Computed values

WMo2S6 (space group Cm), sheet, 2 layers by PBE+D3(BJ) (remark: doubtful) -> electron affinity 4.11 eV
stishovite (SiO2) (space group P42/mnm), (100) slab, film 10.6 angstroms in thickness by r²SCAN -> electron affinity 3.72 eV [experiment: SiO2 (amorphous): electron affinity 0.9 eV (298 K)]
fergusonite YNbO4, (010) slab, film 5.5 angstroms in thickness by r2SCAN+D3(BJ)-ATM -> electron affinity 2.83 eV
Hf2TiS6 (space group C2/m), sheet, 2 layers by r²SCAN -> electron affinity 5.67 eV
Cd2AsPSe6, Se(Cd)[0] (site 2 of 2) in a sheet, supercell size: 30 atoms by DFT-LDA (remark: doubtful) -> electron affinity 5.11 eV
CuPt-ordered In0.5Al0.5P (space group R3m), (11-20) slab, film 4.0 angstroms in thickness by GGA-PBEsol -> electron affinity 3.75 eV
rhombohedral Bi2Se3 (space group R-3m), 2D slab, 2L by HSE06@PBE -> electron affinity 4.92 eV
cubic Na3SbSe4, (001) slab, film 11.1 angstroms in thickness by GGA-PBE -> electron affinity 4.43 eV
ordered As2S1.5Se1.5 (space group Cm), 2D slab, 2L by PBEsol+D3(BJ) (remark: doubtful) -> electron affinity 4.36 eV
ordered Hf0.5Zr0.5O2 (space group P21/m), (010) slab, film 5.4 angstroms in thickness by GGA-PBE -> electron affinity 2.81 eV
GeTe, slab cut parallel to the (11-20) plane, ca. 10 Å thick, outermost germanium exchanged for lead by PBE0@PBE (remark: doubtful: the step to a band edge, which was taken from another method's bands, may not hold here) -> electron affinity 3.40 eV
Li4NH, slab cut parallel to the (001) plane, ca. 10 Å thick, outermost lithium exchanged for sodium by BLYP -> electron affinity 0.76 eV